First-principles data

body-centered cubic Ar by TASK (remark: doubtful) → hole mass (harmonic mean over directions) 4.713 m_e
ordered Zn0.2Cd0.8S0.6Se0.4 (R3m) by optB88-vdW → hole mass (harmonic mean over directions) 0.312 m_e
Cu2SiSe3 (Cmc2_1) by SCAN → hole mass (harmonic mean over directions) 0.666 m_e
TiHf2S5Se (Cm) by r²SCAN+rVV10 → hole mass (harmonic mean over directions) 0.299 m_e